First-principles data

[r2SCAN] Y4Ru3Rh [Pmmm]: ωp = 6.12 eV, Fermi velocity vF (rms) = 7.16 ×10⁵ m/s, ρ0 × λ = 9.79 ×10⁻¹⁶ Ω m², lowest plasma frequency ωp = 5.79 eV, Drude plasma energy (maximum over directions) = 6.30 eV, ρλ along the most favorable axis = 8.96 ×10⁻¹⁶ Ω m²
[r²SCAN+U] MgNiGeO4 [Imma]: elastic tensor component C11 = 330 GPa, elastic tensor component C12 = 108 GPa, elastic tensor component C13 = 137 GPa, elastic tensor component C22 = 337 GPa, elastic tensor component C23 = 133 GPa, elastic tensor component C33 = 305 GPa
[r2SCAN] Ru6ZnSi5 [Immm]: bulk modulus B = 270 GPa
[r2SCAN] WMnRuGa [F-43m]: interband imaginary permittivity ε″ at 0.5 eV = 0.25, interband imaginary permittivity ε″ at 0.75 eV = 0.53, interband imaginary permittivity ε″ at 1 eV = 3.7, interband imaginary permittivity ε″ at 1.25 eV = 11, interband imaginary permittivity ε″ at 1.5 eV = 22, interband imaginary permittivity ε″ at 2 eV = 36
[r²SCAN+rVV10] Rb2Sb4S7 [P-1]: energy above hull (E_hull) = 14 meV atom⁻¹, cohesive energy Ec = 3.30 eV atom⁻¹, mass density = 3.72 g/cm³, formation energy E_f calculated with spin–orbit coupling (SOC) = -0.650 eV atom⁻¹
[r2SCAN] NaCu2SnF8 [Cmmm]: DOS at EF with SOC = 0.31 per eV per atom
[r²SCAN + spin-orbit coupling] KBaVS4 [P21/m]: r2SCAN Eg w/ SOC = 1.76 eV
[r²SCAN shifted to the HSE06 gap] Tl2Ti(IO3)6 [R-3]: energy at which direct absorption first reaches 1 per micrometre = 3.79 eV, theoretical absorption onset relative to the band gap = 0.04 eV, energy at which direct absorption first reaches 10 per micrometre = 3.96 eV, direct absorption coefficient at 589 nm = 0.00 per μm, photovoltaic efficiency limit of a 0.5 μm film from direct optical transitions = 0.3 %
[r²SCAN+rVV10] FrLaTe4 [P4/nbm]: energy above hull (E_hull) = 0.0 meV atom⁻¹, mass density = 6.04 g/cm³, formation energy E_f calculated with spin–orbit coupling (SOC) = -1.188 eV atom⁻¹
[r2SCAN] CaIr3Si2 [Imma]: bulk modulus B = 195 GPa
[r2SCAN] Cu3Cr8SnS16 [R3m]: normalized volume derivative of the magnetic moment, (V/M)(dM/dV) = 0.50, hydrostatic bulk modulus = 93.5 GPa
[HSE06] pyrite-type RuO2: DOS effective mass md* of the conduction band = 1.2 mₑ, effective density of states in the conduction band at 300 K = 3.2e+19 cm^-3, hole effective mass mh* = 1.4 mₑ, hole DOS mass mdh = 2.4 mₑ, effective density of states for holes at T = 300 K = 9.5e+19 cm^-3